GGA-PBEsol predicts that Nb substituting for V in a sheet of VSe2 (under +1.5% of biaxial strain in its plane, 25% Nb) (remark: not the ground state) has a DOS near E_F (about ±0.4 eV) of 0.611 states/eV per atom and a degree of spin polarisation around E_F of -1.30 %.

GGA-PBEsol predicts that Sn2CGe (P3m1) has a DOS near E_F (about ±0.4 eV) of 0.215 states/eV per atom.

GGA-PBEsol predicts that As at the Sn position (site 1 of 2) in Cu3Sn2Bi (P-3m1) (25% As substitution) has a DOS near E_F (about ±0.4 eV) of 0.387 states/eV per atom.

GGA-PBEsol predicts that neutral interstitial C in WC-type tungsten mononitride (cell size N_atoms = 36) has a DOS near E_F (about ±0.4 eV) of 0.456 states/eV per atom.